Crystal, Symmetry, Functional, Remark, Magnetic moment [μB/atom]
Sc-Co-Ga compound ScCo7Ga16, P1, r2SCAN, -, 0.00
lead nickel tin oxide PbNi2SnO6, R3, r2SCAN+U, -, 0.00
Cd4(NO3)F7, C2/m, HSE06+D3, -, 0.00
Ta-W-Mo-Al compound TaWMoAl, Pmmm, r2SCAN, -, 0.00
LiLaNi, P-62m, r2SCAN, -, 0.00
scheelite-type strontium molybdate, I41/a, r2SCAN+U, -, 0.00
Sn2O3 (tin sesquioxide), R3m, HSE06, -, 0.00
Hf-Os-Bi compound Hf3Os2Bi2, I4/mmm, r2SCAN, -, 0.00
Mn-Ni-Bi compound Mn4NiBi4, P4/mcc, r2SCAN, -, 0.00
MgBeF4, P3121, r2SCAN+rVV10, -, 0.00
manganese cobalt boride Mn5Co3B32, P2/m, r2SCAN, the magnetic order is undecided, 0.13
K-Co-Ga compound KCoGa5, Cmcm, r2SCAN+rVV10, -, 0.00
Y12Co5Al, Immm, r2SCAN, -, 0.00
HgCdZn2Ti9N8, P2/m, r2SCAN, -, 0.00
ZrAlSi, Cmcm, r2SCAN, -, 0.00
Ga3Se2S, Cmcm, r2SCAN+rVV10, -, 0.00
apatite-type Ba5(AsO4)3F, -, r2SCAN, -, 0.00
Li2Al2GeTe6, C2, r2SCAN+rVV10, -, 0.00
YPt3Cu6Au3, Imm2, LDA, -, 0.00
strontium yttrium titanium oxide Sr11YTi8O28, Cm, r2SCAN+rVV10, -, 0.00
strontium calcium copper fluoride SrCa8Cu7F32, Pmmm, r2SCAN+U, the magnetic order is undecided, 0.02
Zr2IrAu2In, Amm2, LDA, -, 0.00
cesium aluminum antimonide Cs6AlSb3, P21/m, r2SCAN+rVV10, -, 0.00
Ti-Ta-Mo compound TiTaMo2, Fm-3m, r2SCAN, -, 0.00
Bi4Si3O12 (bismuth orthosilicate), I-43d, HSE06, -, 0.00
Ac-Pd-Au compound AcPd4Au, Cmmm, r2SCAN, -, 0.00
scandium hafnium carbide Sc3Hf11C13, R-3m, PBEsol, -, 0.00
AgPH2S, P42/m, r2SCANh, -, 0.00
NiGaS2Cl, Cc, r2SCAN+rVV10, -, 0.00
Cs4BeGa3Ti3O12(AsO4), P1, HSE06, -, 0.00
CuCdGeO4, Pnma, HSE06, -, 0.00
lithium copper magnesium selenide LiCuMgSe2, P3m1, r2SCAN, -, 0.00